1. Ba3MoO6 (C2/m), +2% biaxial strain in the (010) plane, other dimensions held: DFT-PBEsol lowest zone-center optical phonon frequency (negative if imaginary) 60.04 cm⁻¹, mean high-frequency relative permittivity 4.869, long-wavelength index of refraction (isotropic average) 2.207